Crystal; Symmetry; System; Method; Remark; Result
TaTiFeO6; P42nm, tetragonal; -; r2SCAN+U; -; "square root of the per-axis mean-square displacement (MSD) of Fe at 298 K 0.067 angstrom; square root of the per-axis mean-square displacement (MSD) of Ti at 298 K 0.079 angstrom; square root of the per-axis mean-square displacement (MSD) of Ta at 298 K 0.069 angstrom; square root of the per-axis mean-square displacement (MSD) of O at 298 K 0.071 angstrom"
dicalcium manganate; Cmce, orthorhombic; -; r2SCAN+U and HSE06; -; "optical permittivity ε_opt 4.95; ionic dielectric constant 16.7; RI 2.23; optical anisotropy Δn 0.057; sub-gap reflectivity R 0.144; high-frequency polarizability α∞ 10.9 Å³ per formula unit"
Ba2TaWO6; Fm-3m; at 300 K; r2SCAN+U; -; "phononic part of the thermal conductivity 10 W/m-K; isotopically pure lattice thermal conductivity 10 W/m-K; lattice thermal conductivity of a polycrystal with 100 nm grains 7.0 W/m-K; lattice thermal diffusivity αL 4.2 mm²/s; constant-volume heat capacity 2.43 MJ/(m³ K); heat-capacity-weighted relative anharmonic linewidth (% of phonon frequency) 1.4"
La2BaF8; C2/m, monoclinic; -; r²SCAN; without LO-TO splitting; highest-frequency Γ mode without LO–TO splitting 407 1/cm
Ca3Sn2O7; Cmc21; -; r²SCAN; -; "pressure shift rate of the highest-frequency vibrational mode 6.7 cm-1/GPa; Grüneisen constant of the highest-frequency vibration 1.37; minimum mode Grüneisen parameter for frequencies at or above 50 cm-1 0.5; bulk modulus B 147 GPa"
lanthanum orthotellurate; P212121, orthorhombic; -; r²SCAN; signs depend on the cell's orientation; "linear electrooptic coefficient r63 (electronic only) 0.05 pm/V; linear electrooptic coefficient r52 (electronic only) 0.04 pm/V; linear electrooptic coefficient r41 (electronic only) 0.05 pm/V"
cesium chromium trichloride; C2/c, monoclinic; at a temperature of 300 K; r2SCAN+U+rVV10; -; "cubic force at classical thermal amplitudes (% of harmonic) 25; four-phonon share of heat-carrying phonon scattering in per cent 17; 100 × κC/(κP + κC) 17"
rock-salt terbium arsenide; -; -; r2SCAN with spin–orbit coupling; The undoped crystal's own electrons and holes change the coefficient by 10 μV/K or more up to 10²⁰ per cm³ at 300 K, up to 10²¹ at 600 K and up to 10²¹ at 900 K, and the second set's often at heavier doping and lower temperature too. Those values, of which some even have their sign reversed, hang on the overlap, and on giving electrons and holes the same relaxation time. r2SCAN can close a real gap. In the DFT code and without spin-orbit coupling, HSE06 gives these bands no gap; "thermopower S (undoped, T = 300 K) -7 μV K⁻¹; thermopower S (undoped, T = 600 K) -14 μV K⁻¹; thermopower S (undoped, T = 900 K) -18 μV K⁻¹"